First-principles data

reaction TiCl₄(g) + 4 Si₂H₆(g) → TiSi₂(s) + 2 SiCl₂(g) + 4 H₂(g) + 4 SiH₄(g), per TiCl₄ consumed / rev-vdW-DF2 (remark: this method missed its lab check, putting depositions too far uphill) / electronic reaction energy: 1.88 eV / reaction free energy with each gas at 1 bar (200 °C): -1.03 eV / reaction free energy with each gas at 1 bar (300 °C): -1.57 eV / reaction free energy with each gas at 1 bar (400 °C): -2.10 eV
Mo(110) (clean surface), C atom (bonded to H and 2 C, and to Mo of the surface) of intact adsorbed HfCp(NMe2)3, adsorption density 0.89 nm⁻² / r²SCAN ΔSCF on r²SCAN+rVV10 geometries (remark: not checked against measurements; partly dissociated, with a bond stretched by over 18%) / core-level C 1s binding-energy shift (relative to C bonded to H, 2 C and Hf in gaseous HfCp(NMe2)3, after adding the adsorbate-free surface's work function): -1.15 eV / initial-state part of the C 1s shift (relative to C bonded to H, 2 C and Hf in gaseous HfCp(NMe2)3, after adding the adsorbate-free surface's work function): 1.52 eV / final-state (screening) part of the C 1s shift (relative to C bonded to H, 2 C and Hf in gaseous HfCp(NMe2)3, after adding the adsorbate-free surface's work function): -2.67 eV
diamond-cubic germanium (Fd3̄m, No. 227), Coᵢ defect, at the measured lattice, charge +1, spin 1, about Td symmetry, nucleus: Ge with 4 Ge at 2.44 to 2.45 Å, 4.98 Å from the atom with the most spin, mean of 4 alike / HSE06 (remark: the isotropic part lacks core polarization) / isotropic ⁷³Ge hyperfine coupling a: 1.18 MHz / axial ⁷³Ge hyperfine coupling b (A∥ = a + 2b): 0.03 MHz
substitutional W on the Hf site near the interface of amorphous HfO₂ on monolayer WSe₂, 3.4 Å from interface 1 in a-HfO₂, coordinated by 6 O / r²SCAN+rVV10 (remark: one site in one model; the same calculation in HSE06 missed its lab check) / transition level above valence band of monolayer WSe2 (+2/+1): 0.42 eV / transition level above valence band of monolayer WSe2 (+1/0): 1.08 eV